Simulation summary

Crystal & Symmetry & System & Theory & Remark & Result \\
\hline
Si–Ge bond cleavage in Si(OH)3-GeH3 (a cluster model of SiGe) by HF2⁻ in aqueous solution & - & 3 further explicit waters, etchant at 1 mol/L, associative path & LC-ωPBE-D3(BJ)/SMD//B3LYP-D4 & this method missed its lab check & Gibbs free energy change at 25 °C from the separated reactants to the second intermediate, with the bond broken and a new group bonded to the central atom 35.0 kJ/mol \\
o-phase Hf0.5Zr0.5O2(100) on an amorphous SiO2 layer & - & Si atom (bonded to 4 O at 1.60 to 1.65 Å; 3.0 Å from the defect's centre; 1.0 Å into the amorphous SiO2 from the interface) at an O vacancy with 2 La in place of Hf and Zr beside it (charge 0; 0.8 Å into the orthorhombic Hf0.5Zr0.5O2 from the interface) in a stack & DFT-HSE06 & one small model of the interface; the alloy is an ordered stand-in; includes a wider rearrangement of the stack; atoms move off their sites & silicon partial atomic charge (IAO scheme, ground state) 1.75 e \\
aqueous-phase reaction in which the HO2⁻ anion oxidizes the Si-H bond of a SiH(SiH3)F-H cluster used to model silicon & - & 3 further explicit waters, etchant at 1 mol/L, multistep oxidation & B3LYP-D4/C-PCM & this method missed its lab check & Gibbs energy change at 25 °C on going from the structure at the foot of the ωB97M-V barrier to the one at its top 51.2 kJ/mol \\
Sn on Si's site near the interface of SiO2 on Si0.75Ge0.25(001) strained to Si & - & 1.1 Å into the amorphous SiO2 from interface 1, at a site bonded to 4 O & HISS & one site in one model; one charge is only metastable; the same calculation in HSE06 missed its lab check & 0/-1 trap level above the Si0.75Ge0.25 valence band edge 2.15 eV; 0/-2 trap level above the Si0.75Ge0.25 valence band edge 1.58 eV \\
P42/nmc ZrO2 with 1.56% of the anion sites occupied by N and 1.56% by H & - & stress-free, Zr32O62NH cell & DFT-HSE06 & not checked against measurements & orientationally averaged ε∞ 4.81 \\
non-crystalline Ga-Zn oxide of metal composition Ga:Zn = 2:1 & - & Zn atom (bonded to 5 O at 1.93 to 2.28 Å), defect-free, quenched sample 5 & DFT-r2SCAN & such values missed their lab check; a learned potential made the glass; the sign means little, as η is near 1 & ⁶⁷Zn quadrupole coupling constant (C_Q) -33.4 MHz; η (EFG) 0.97 \\
argutite (GeO2) & - & Ir atom occupying a Ge lattice site & r2SCAN with HSE06 band edges & - & ZPL position for electron capture by a center of charge +1 2.05 eV; lattice relaxation energy for electron capture by the +1 charge state 0.62 eV; average vibrational quantum for electron capture by a centre of charge +1 87 meV; lower limit of the Huang-Rhys parameter for electron capture at q = +1 7.1; classical barrier for nonradiative electron capture in the +1 charge state 0.83 eV; emission bandwidth at 300 K for electron capture by a center of charge +1 0.56 eV \\
cleavage of the Si–O bond of Si(OH)F2-OH by F⁻ in water & - & 3 further explicit waters, etchant at 1 mol/L, associative path & ωB97M-V/SMD//B3LYP-D4 & this method missed its lab check & E_elec(PC) rel. to isolated reactants -53.3 kJ/mol \\
RuTi & Pm-3m & nitrogen trapped by the ruthenium vacancy & DFT-r2SCAN & not checked against measurements & base-10 logarithm of the number of vacancies per host atom needed to bind half of the nitrogen atoms at 100 °C -23.7; base-10 logarithm of the number of vacancies per host atom needed to bind half of the nitrogen atoms at 400 °C -13.3; base-10 logarithm of the number of vacancies per host atom needed to bind half of the nitrogen atoms at 800 °C -8.5 \\
amorphous indium gallium zinc oxide with an atomic ratio of In:Ga:Zn = 5:1:3 & - & O atom (bonded to 1 Ga and 3 Zn; 2.88 Å from the defect) at an O vacancy (charge +2; the missing O was bonded to 2 In and 2 Zn; nearest metals In at 2.1 Å, Zn at 2.4 Å, In at 2.6 Å, Zn at 2.8 Å and Zn at 2.8 Å) & DFT-r2SCAN & such values missed their lab check; a learned potential made the glass; includes a lasting rearrangement of the glass & ¹⁷O QCC (C_Q) -1.35 MHz; η (EFG) 0.36 \\
pristine monoclinic ZrO2(-111) & - & surface Zr atom (bonded to 6 O, and to Br of the adsorbate; 1.3 Å below the adsorbate-free surface's top heavy atom; one of 3 alike) beside reacted SiBr4 (split into Br3Si (on O and Zr) and Br (on Zr)), coverage 0.75 per nm² & PBEsol ΔSCF on r2SCAN+rVV10 geometries & its lab check passed, but had no case like this; other products may be lower; less sure for a transition metal in a compound & Zr 3d5/2 BE shift from the substrate signal -0.05 eV \\
zinc-blende GaP & - & missing Ga atom next to a H interstitial defect, charge 0, spin 1, about C3v symmetry, nucleus: Ga with 4 P at 2.36 to 2.38 Å, 2.36 Å from the atom with the most spin, mean of 6 alike & DD-PBE0 on HSE06 geometries & - & N↑ − N↓ in the atom's Voronoi cell 0.018 electrons \\
diamond-cubic Ge & - & As on a lattice site next to S on a lattice site, in its lowest form at each charge & DD-r2SCAN & - & defect relaxation volume in charge state +1 at EF = E_VBM 5.0 Å³; relaxation volume in charge state +1 with the Fermi level at the conduction band minimum 12.7 Å³; linear strain dependence of the formation energy under in-plane biaxial tension on (001), defect charge +1, Fermi level pinned at the valence band edge -30 meV/%; dE_f/dε for uniaxial stress ∥ [110] (ε > 0 in tension, q = +1, EF = E_VBM, min. over orientations) -65 meV/%; upper limit over orientations of the formation energy vs. tensile strain slope, uniaxial stress along [110], charge +1, Fermi energy at the valence band edge 36 meV/% \\
RhCl adsorbed on the Si-terminated (011) surface of MnP-type RhSi (axes b < a < c) with 7.6 Cl per nm² adsorbed beforehand & - & 1.58 nm² cell & optB88-vdW//rev-vdW-DF2 & the same calculation in rev-vdW-DF2 missed its lab check on clean surfaces; the surface itself rearranges; the layer rearranges into a higher form than its reference, and a lower one may exist; an adsorbed state may be short-lived & adsorption energy relative to that on the clean surface (positive = destabilized) 0.95 eV \\
tetragonal P42/nmc phase of Hf0.5Zr0.5O2 with Gd (12.5% of cation sites) and Si (6.25% of cation sites), charge-balanced by vacancies on 3.12% of the O sublattice & - & stress-free, one quasi-random Hf13Zr13Gd4Si2O62 cell & DFT-r2SCAN & the same calculation in r2SCAN+rVV10 missed its lab check; the tetragonal cell is distorted, and is tetragonal only on average & mean strain-clamped static permittivity, electronic plus ionic 31.6; lowest eigenvalue of the clamped static dielectric tensor 26.8; intermediate principal static κ at fixed strain 33.3; largest eigenvalue of the static dielectric tensor at fixed strain 34.6 \\
hydroxylated hexagonal La2O3(0001), with 10.0 OH per nm² & - & etch step HCl(g) → Cl (on 2 La) + H (on 1 OH) (HCl splitting its H-Cl bond, starting over La and O), 1.20 nm² cell & r2SCAN+rVV10 & the surface has many forms, and lower ones may exist; the surface is metastable, as it has a lower form & ΔE_ZPE for forming the product from the separated reactants 0.15 eV \\